- monoclinic Na₄ReN₃ (space group Cc): r2SCAN meta-GGA computed smallest same-k valence-to-conduction gap with SOC 2.91 eV
- monoclinic Zr₂O(AsO₄)₂ (space group C2/m): r2SCAN meta-GGA minimum As–O interatomic distance 1.65 Å, minimum Zr–O interatomic distance 2.01 Å